Simulation summary

With HISS, we obtain for Au$_{4}$CuSn$_{3}$ in P$\bar{6}$m2, No. 187 a D(E) averaged from about 0.4 eV below to about 0.4 eV above E$_{F}$ of 0.323 states/eV per atom. With optPBE-vdW, we obtain for the neutral point defect Ge$_{\mathrm{Ni}}$ in Pd$_{3}$Ni$_{3}$Ge$_{2}$Si in P31m, No. 157 (relative to the pure elements, supercell of 27 atoms) (remark: doubtful: it includes the strain energy of another functional's geometry) an E$_{form}$ of 2.87 eV. Experiment gives ZnGeAs2 (I-42d) a band gap of 1.15 eV (chalcopyrite, at Γ). Calculations on chalcopyrite ZnGeAs2 in I-42d with DFT (r2SCAN) yield a calculated largest energy gap near the Fermi level of 0.604 eV and a calculated highest occupied to lowest unoccupied eigenvalue gap of 0.604 eV. With hybrid DFT (HSE06), we obtain for Ta2NbGe2 in P4/mbm a calculated E$_{g}$ of 0.00 eV. Calculations on FeCo$_{4}$Al$_{5}$ in P4/mmm, No. 123 with SevenNet-0 (machine-learned potential) yield a formation energy of -0.60 eV/atom. Calculations on a (11$\bar{2}$0) slab of LaIrCoO$_{6}$ in P312, No. 149 (10.1 Å thick) with DFT (PBEsol) yield a D(E) averaged from about 0.2 eV below to about 0.2 eV above E$_{F}$ of 0.404 states/eV per atom, a spin polarization around the Fermi energy of -54.68 % and a largest local magnetic moment (spin contribution) of 1.712 Bohr magnetons. With vdW-DF-C09, we obtain for the point defect Ca$_{\mathrm{Pt}}$ in PtCu$_{3}$ in Pm$\bar{3}$m, No. 221 (substitution level 1/8) a D(E) averaged from about 0.4 eV below to about 0.4 eV above E$_{F}$ of 0.355 states/eV per atom. With DFT (PBEsol), we obtain for Mg$_{3}$PdAl$_{3}$Ge$_{2}$ in P$\bar{6}$2m, No. 189 an elastic constant C$_{33}$ of 128.1 GPa, an elastic constant C$_{44}$ of 41.64 GPa, a ν (Hill average) of 0.277, a speed of sound (longitudinal, polycrystalline) of 5.670 km s⁻¹, a transverse sound velocity v$_{t}$ of the polycrystalline aggregate of 3.148 km s⁻¹ and a Debye characteristic temperature from elastic data of 402.2 K. Calculations on the point defect Mg$_{\mathrm{Si}}$ (site 1 of 2) in Pt$_{2}$Si in P31m, No. 157 (substitution level 1/9) with hybrid DFT (HSE06) yield a D(E) averaged from about 0.4 eV below to about 0.4 eV above E$_{F}$ of 0.212 states/eV per atom. Calculations on ordered Hf$_{0.25}$Zr$_{0.25}$Ti$_{0.5}$SSe in C2/m, No. 12 with r2SCAN+D3(BJ) yield an isotropic shear modulus μ (Hill approximation) of 26.26 GPa, a Young's modulus (Voigt–Reuss–Hill average) of 63.83 GPa and a ν (Hill average) of 0.215. With DFT (PBEsol), we obtain for MgCdSeTe in Cc a hole effective mass m$_{h}$* harmonically averaged over directions of 0.304 mₑ, an isotropic shear modulus μ (Hill approximation) of 13.78 GPa, a Young's modulus (Voigt–Reuss–Hill average) of 37.39 GPa, a ν (Hill average) of 0.357 and a speed of sound (longitudinal, polycrystalline) of 3.623 km s⁻¹. With MS-B86bl, we obtain for the point defect S$_{\mathrm{P}}$ (next to 3 Fe and 6 Ti) in TiFeP in P$\bar{6}$2m, No. 189 (substitution level 1/9) (remark: doubtful: it includes the strain energy of another functional's geometry) a substitution energy E$_{sub}$ of 0.74 eV. With DFT (r2SCAN), we obtain for Cs$_{2}$AuMnBr$_{6}$ in I4/mmm, No. 139 a V/N of 33.8 A^3/atom. Calculations on a (010) slab of CaYRhGa in Amm2, No. 38 (4.0 Å thick) with BEEF-vdW yield a D(E) averaged from about 0.2 eV below to about 0.2 eV above E$_{F}$ of 0.735 states/eV per atom. With DFT (PBEsol), we obtain for La$_{3}$NiIn$_{5}$ in P31m, No. 157 a D(E) averaged from about 0.4 eV below to about 0.4 eV above E$_{F}$ of 0.601 states/eV per atom. With DFT-LDA, we obtain for the point defect Se$_{\mathrm{Te}}$ in a sheet of GeTe (Se doping level: 11.1%) an electron affinity (EA) of 3.69 eV. With DFT (r2SCAN), we obtain for Na$_{2}$SrO$_{2}$ in P$\bar{3}$m1, No. 164 a calculated largest energy gap near the Fermi level of 3.397 eV and a calculated highest occupied to lowest unoccupied eigenvalue gap of 3.397 eV. Calculations on the point defect Pt$_{\mathrm{Rh}}$ (4-fold site) in La$_{2}$Rh$_{3}$CuGa$_{4}$ in P$\bar{4}$m2, No. 115 (Pt doping level: 16.7%) with r2SCAN+SOC yield a D(E) averaged from about 0.4 eV below to about 0.4 eV above E$_{F}$ of 0.662 states/eV per atom. With hybrid DFT (HSE06), we obtain for a (110) slab of WTiO$_{4}$ in Pmc2$_{1}$, No. 26 (3.6 Å thick) (remark: doubtful: this k-mesh is coarse for a metal) an ionization potential of 5.45 eV. Calculations on a (010) slab of Au$_{3}$InSbBi in P2$_{1}$/m, No. 11 (8.2 Å thick) with DFT (PBEsol) yield an average distance from each atom to its closest neighbor of 2.779 Å, a slab thickness d between the centres of the outermost atoms of 6.701 Å and a separation of the closest pair of atoms of 2.673 Å. Calculations on the neutral point defect V$_{\mathrm{Co}}$ (14-fold site) in FeCo$_{3}$Al$_{2}$ in P4/mmm, No. 123 (relative to the pure elements, supercell of 24 atoms) with vdW-DF2 (remark: doubtful: it includes the strain energy of another functional's geometry) yield an E$_{form}$ of 0.77 eV. Calculations on RhPdAs in P-62m with MACE-MPA-0 (machine-learned potential) yield an elastic constant C$_{44}$ of 52.17 GPa, a ν (Hill average) of 0.398, a speed of sound (longitudinal, polycrystalline) of 4.816 km s⁻¹, a transverse sound velocity v$_{t}$ of the polycrystalline aggregate of 1.986 km s⁻¹ and a Debye characteristic temperature from elastic data of 269.9 K. Calculations on a vanadium-for-antimony substitution (3-fold site) in stibnite Sb$_{2}$S$_{3}$ in Pnma, No. 62 (substitution level 1/16) with rVV10 yield a substitution energy E$_{sub}$ of -0.55 eV. With SevenNet-0 (machine-learned potential), we obtain for Ta$_{2}$Cr$_{2}$MoFe in C2/m, No. 12 a transverse sound velocity v$_{t}$ of the polycrystalline aggregate of 2.032 km s⁻¹ and a Debye characteristic temperature from elastic data of 280.7 K.